Formula & Space group & Functional & Magnetization M [μB/atom] \\
\hline
Ir1 O6 Y2 & P2$_{1}$/c & r²SCAN & 0.00 \\